Pb impurity at the Σ5 (210)[001] symmetric tilt grain boundary in face-centered cubic Al, most stable solute configuration, Γ = 1/0.89 atoms/nm² / r²SCAN / shortest Pb-Al distance from the solute: 3.03 Å / Voronoi volume of the Pb solute: 21.5 Å³
bare W(110), reaction C2H3O2* + NH3 → AcOH + NH2* at a full inhibitor layer of acetic acid (bound by AcOH → C2H3O2* + ½ H2; 7.4 per nm²), 1.48 nm² cell, gas at 10 Pa / transition-state theory on r2SCAN+rVV10 (remark: this method missed its lab check on layers' densities and losses; the loss may only thin the layer) / log10 of the net rate per site in s⁻¹, ignoring competing reactions (150 °C): -16.1 / log10 of the net rate per site in s⁻¹, ignoring competing reactions (250 °C): -12.8 / log10 of the net rate per site in s⁻¹, ignoring competing reactions (350 °C): -10.6 / log10 of the net rate per site in s⁻¹, ignoring competing reactions (450 °C): -8.9
bare monoclinic HfO2(001), ordered monolayer of the thiol C4H10S (R-SH → RS* + H*, R = butyl, H* on a surface anion), 2.53 molecules per nm², 2 per cell / optB88-vdW on rev-vdW-DF2 geometries (remark: not checked against measurements) / reaction energy per molecule (from the uncoated surface and the gas, negative if favourable): -1.95 eV
rhombohedral ZnInGaO4 [R3m], vanadium substituting for Ga, ordered cell, defect charge +2 / r²SCAN / on-site force constant of V (softest direction): 22.4 eV/Å² / on-site force constant of V (intermediate direction): 40.8 eV/Å² / on-site force constant of V (stiffest direction): 40.8 eV/Å²
GaSb, Zn substituting for Ga (Zn_Ga), charge -1, defect conc. 1E20 cm-3, w/o free-carrier scattering / r2SCAN + T-matrix and Boltzmann transport (remark: this method missed its lab check on dopants that give free carriers; the defect's scattering is probably a little low) / mean phonon-defect scattering rate (0.5 THz): 0.0084 ns⁻¹ / mean phonon-defect scattering rate (1 THz): 0.20 ns⁻¹ / mean phonon-defect scattering rate (1.5 THz): 3.1 ns⁻¹ / mean phonon-defect scattering rate (2 THz): 6.3 ns⁻¹ / mean phonon-defect scattering rate (3 THz): 0.44 ns⁻¹
Ni, Pd substitutional (Pd_Ni) / PBEsol (remark: the same calculation in RPBE missed its lab check) / relaxation volume: 4.8 Å³ / slope of the formation energy with tensile biaxial strain in the (111) plane: -97 meV/% / slope of the formation energy with tensile strain under uniaxial stress along [100]: -19 meV/%
monoanion [Sb(C3H2O4)(OH)2(H2O)]⁻ in water solution, seesaw, singlet, ligand bound by 1 carboxyl O; ligand, in any protonation state: malonate / B3LYP-D4/C-PCM with no outer waters / bond length from Sb to the ligand's carboxyl O: 2.120 Å / shortest bond length from Sb to hydroxide: 2.003 Å / longest bond length from Sb to hydroxide: 2.037 Å / bond length from Sb to water: 2.670 Å
adsorbate-free Mo(110), surface Mo atom (bonded to 10 Mo, and to O and S of the adsorbate; 0.2 Å above the adsorbate-free surface's top heavy atom) beside reacted SOCl2 (split into S (on Mo), O (on Mo) and 2 × Cl (on Mo)), adsorbate coverage of 0.89 per nm² / r2SCAN+rVV10 (remark: other products may be lower) / shortest bond length Mo-Mo: 2.67 Å / longest bond length Mo-Mo: 3.18 Å / bond length Mo-O (to the adsorbate): 2.05 Å / bond length Mo-S (to the adsorbate): 2.76 Å
gaseous Ta(OEt)5 / PBE0-D3(BJ) / dipole moment: 1.16 D / HOMO energy: -7.57 eV / calculated HOMO-LUMO gap: 7.32 eV / zero-point energy: 924.0 kJ/mol / standard entropy at 298 K: 685 J/(mol K) / harmonic wavenumber of the strongest infrared band: 1175 cm-1
NiSi2 [Fm-3m], interstitial Ni, in an open site, not as a dumbbell, lowest such form found / RPBE + dilute-defect thermodynamics with r2SCAN vibrations (remark: not checked against measurements; which defect holds an off-stoichiometry is unsure) / log10 of the equilibrium concentration per lattice site at 400 °C (stoichiometric crystal): -12.3 / log10 of the equilibrium concentration per lattice site at 400 °C (0.2 at.% excess Ni): -10.4 / log10 of the equilibrium concentration per lattice site at 400 °C (0.2 at.% excess Si): -14.9
VN (amorphous), spin-unpolarized / PBEsol on rescaled r2SCAN cells (remark: not checked against measurements; a learned potential made the glass) / density: 5.60 g/cm³
reaction AlCpI2* → AlI2* + (Cp)* on Al/Sc-terminated Al3Sc(111) / optB88-vdW//rev-vdW-DF2 (remark: this method puts whole depositions too far uphill) / reaction energy (each species adsorbed separately): -0.40 eV
a-InZnO (In:Zn = 1:1), H atom (neighbours Zn at 1.71 Å (which has 3 O), Zn at 1.77 Å (4 O); nearest O at 2.44 and 2.63 Å) with the most spin in its sphere at an O vacancy holding two H (charge +1; as two H on metals; the missing O was bonded to 2 In and 1 Zn; nearest metals Zn at 1.8 Å, In at 2.1 Å, In at 2.2 Å, In at 3.2 Å and In at 3.4 Å) / LAK on r2SCAN geometries (remark: a learned potential made the glass; the structure isn't a minimum in HSE06; this form is never the stable one in HSE06) / isotropic ¹H hyperfine coupling: 506 MHz / principal ¹H hyperfine value (smallest in size): 504 MHz / principal ¹H hyperfine value (middle in size): 507 MHz / principal ¹H hyperfine value (largest in size): 509 MHz
ligand redistribution RhCl3(g) + BH3(g) → RhHCl2(g) + BH2Cl(g) / ωB97M-V//ωB97X-D3(BJ) (remark: not checked against measurements; a ground state's spin is unsure) / reaction enthalpy at 298 K: -122.0 kJ/mol / Gibbs energy of reaction at 100 °C and 1 bar: -133.6 kJ/mol / Gibbs energy of reaction at 200 °C and 1 bar: -136.7 kJ/mol / Gibbs energy of reaction at 300 °C and 1 bar: -139.9 kJ/mol / Gibbs energy of reaction at 400 °C and 1 bar: -143.0 kJ/mol
bare Si(100) p(2×2) surface with tilted dimers, Cl atom (bonded to P; one of 3 alike) of intact adsorbed PCl3, adsorbate coverage of 0.85 per nm² / PBEsol ΔSCF on r2SCAN+rVV10 geometries (remark: not checked against measurements; at best metastable, as a reacted form is lower; less sure, as electrons probably drifted into a level that the hole pulls down) / core-level Cl 2p3/2 binding-energy shift (relative to Cl bonded to P in gaseous PCl3): -1.34 eV
hydroxyl-terminated α-Al2O3(0001) at a bridging OH coverage of 15.3 nm⁻², surface O atom (bonded to H and 2 Al, and to C of the adsorbate; donating 2 H bonds to O; level with the adsorbate-free surface's top heavy atom) beside intact adsorbed CH2, adsorbate coverage of 0.73 per nm² / PBEsol ΔSCF on r2SCAN+rVV10 geometries (remark: at best metastable, as a reacted form is lower) / core-level O 1s binding energy (from the vacuum level of the adsorbate-free surface, calibrated to one measured line): 537.25 eV / core-level O 1s binding-energy shift (relative to the substrate's own line): 2.91 eV
alpha-Ti [P63/mmc], Cr on Ti's site / RPBE (remark: the same calculation in PBEsol missed its lab check) / relaxation volume: -3.5 Å³ / slope of the formation energy with tensile biaxial strain in the (001) plane: 19 meV/% / slope of the formation energy with tensile strain under uniaxial stress along [100]: 6 meV/%
dissociative electron ionisation of an isolated WSF molecule giving neutral WF, S⁺ and 2 outgoing electrons / B2GP-PLYP-D3(BJ)//ωB97X-D3(BJ) (remark: not checked against measurements) / thermochemical threshold energy at 0 K: 16.10 eV
c-In2O3, N substituting for O (N_O), spin-1 center in the +3 charge state, symmetry close to C1 / HSE06 / net spin on all the In atoms: 0.05 electrons / net spin on all the N atoms: 1.23 electrons / net spin on all the O atoms: 0.73 electrons
Ru(acac)3 on Ru(0001), acac: acetylacetonate / rev-vdW-DF2 (remark: this method missed its lab check on binding energies; an adsorbed state has a lower form, perhaps behind a barrier) / harmonic free energy of adsorption at 10 Pa (200 °C): -1.39 eV / harmonic free energy of adsorption at 10 Pa (300 °C): -1.00 eV / harmonic free energy of adsorption at 10 Pa (400 °C): -0.61 eV
H/Ge(001)-(2×1), reaction H* + H* → H2(g) (recombinative desorption) at neighbouring atoms of two dimers in one row (Ge-H and Ge-H), surface cell area 2.56 nm² / HSE06-D3(BJ)//r2SCAN+rVV10 (remark: r2SCAN+rVV10 missed its lab check on barriers) / activation barrier: 1.72 eV / reverse barrier (from the adsorbed products): 0.09 eV
Si0.5Ge0.5(100)-(2×1), with one H on each dimer atom, SiH4 adsorbed, 1.22 nm² cell / transition-state theory on HSE06-D3(BJ)//r2SCAN+rVV10 (remark: not checked against measurements; one random arrangement of the alloy) / Arrhenius activation energy of molecular desorption (250 °C): 0.20 eV / log10 of the rate constant of molecular desorption in s⁻¹ (150 °C): 11.3 / log10 of the rate constant of molecular desorption in s⁻¹ (250 °C): 11.8 / log10 of the rate constant of molecular desorption in s⁻¹ (350 °C): 12.1 / log10 of the rate constant of molecular desorption in s⁻¹ (450 °C): 12.3
CCCHCHCHCHCHCO* on Cu(111) / rev-vdW-DF2 / shortest bond from adsorbate C to surface Cu: 1.90 Å / shortest bond from adsorbate O to surface Cu: 2.06 Å / longest C-C bond length within the adsorbate: 1.44 Å / C-O bond length within the adsorbate: 1.27 Å
Ir(Me-amd)(CO)2 adsorbed on Ir(111), Me-amd: N,N'-dimethylacetamidinate / detailed balance with unit sticking on r2SCAN+rVV10//rev-vdW-DF2 (remark: the same calculation in rev-vdW-DF2 missed its lab check on binding energies) / log10 of the desorption rate constant in s⁻¹ (200 °C): -22.7 / log10 of the desorption rate constant in s⁻¹ (300 °C): -15.5 / log10 of the desorption rate constant in s⁻¹ (400 °C): -10.4